Formula & Symmetry & System & Functional & Remark & Result \\
\hline
trigonal Sn3Sb2Se6 & P-31m & +1.5% shear deformation between [11-20] and [0001] & HSE06 hybrid DFT & - & density of states N(E) averaged over approximately E_F ± 0.4 eV 0.096 states/eV per atom \\
orthorhombic RuIr3O8 & Immm & - & TPSS & - & density of states N(E) averaged over approximately E_F ± 0.4 eV 0.473 states/eV per atom \\
trigonal NbW3Se5Te3 & P3m1 & - & r2SCAN+rVV10 & - & density of states N(E) averaged over approximately E_F ± 0.4 eV 0.243 states/eV per atom \\
MnFe5Al6 & P4/mmm & +3.38% shear strain between [110] and [001] & PBEsol+SOC & doubtful & density of states N(E) averaged over approximately E_F ± 0.4 eV 1.082 states/eV per atom; highest spin magnetic moment among all atomic sites 2.149 μB; highest atom-resolved orbital moment m_L in absolute value 0.045 μB \\